formula & space group & method & formation energy [eV/atom] \\
\hline
Ca4MgS5 & R-3m & HSE06 & -2.16 \\